DFT results

YNbO$_{4}$ (yttrium niobate) (space group P2/c), at 7.5 GPa by r²SCAN → calculated direct band gap 4.249 eV; vs expt.: YNbO4 (C2/c) at ambient pressure: band gap = 4.1 eV
InGa$_{3}$PSb$_{2}$As (space group Pmm2), -1% uniaxial strain along [001] by M06-SX → calculated direct band gap 0.594 eV
SrCa$_{2}$NAs (space group P4/mmm) by DD-r2SCANH → calculated direct band gap 1.329 eV
cubic diamond (carbon), +1.12% shear strain between [001] and [110] by GW (G0W0 from HSE06) → calculated direct band gap 7.635 eV; vs expt.: unstrained C (diamond, Fd-3m): smallest direct gap = 7.4 eV (298 K)
SeTe2 (space group P1), -0.5% biaxial strain in the (001) plane by HSE06+D3 → calculated direct band gap 1.195 eV, E$_{strain}$ 0.325 meV/atom, mean biaxial stress (tension positive) -0.272 GPa
ordered InP$_{0.2}$As$_{0.8}$ (space group I$\bar{4}$m2), +1.2% biaxial strain in the (001) plane by HSE06 → calculated direct band gap 0.382 eV
Sc2YAl2N5 (space group R3m) by evGW@r2SCAN → calculated direct band gap 2.396 eV
AlBNP (space group Pmc2$_{1}$), +3% biaxial strain in the (001) plane by HSE06 → calculated direct band gap 1.367 eV
Sr$_{2}$BaPbS$_{4}$ (space group P2/m) by PBEsol → calculated direct band gap 2.432 eV
InGa$_{7}$Se$_{6}$S$_{2}$ (space group P3m1), +2% uniaxial strain along [11-20] by HLE17 → calculated direct band gap 1.258 eV
CsLi$_{2}$TeI (space group I4mm) by r2SCAN-L → calculated direct band gap 3.259 eV
ZnSiN$_{2}$ (zinc silicon nitride) (space group R3m), at 20 GPa by HSE06+D3(BJ) → calculated direct band gap 2.577 eV